PBEsol predicts that ZnSnPAs (space group P3m1) has a C44 of 21.49 GPa.
MACE-MPA-0 (machine-learned potential) predicts that Si$_3$GeSn$_2$ (space group Cm) (uniaxially strained by -2.25% along [001]) has a strain energy of 2.986 meV per atom and a σ (uniaxial, tension positive) of -1.670 GPa.
PBEsol predicts that beta-Sn3N4 (space group P63/m) (+2% biaxial strain in the (0001) plane) has a lattice parameter a of 9.008 Å, a unit-cell edge length c of 3.402 Å, a mass per unit volume of 5.726 g/cm³, a mean NN distance of 2.046 Å, a minimum first-shell distance around Sn of 2.045 Å and a distance from Sn to its farthest first-shell neighbor of 2.076 Å. Measurements on unstrained Sn3N4 (γ, spinel, Fd-3m) find a density of 7.42 g/cm³.
r2SCAN+SOC predicts that ThB6 (space group Pm-3m) (+1.6% biaxial strain in the (001) plane) has an electronic density of states near the Fermi level (within about 0.2 eV) of 0.216 states/eV per atom, a strain energy of 8.545 meV per atom and a direction-averaged in-plane stress σ$_{ip}$ (positive for tension) of 8.352 GPa.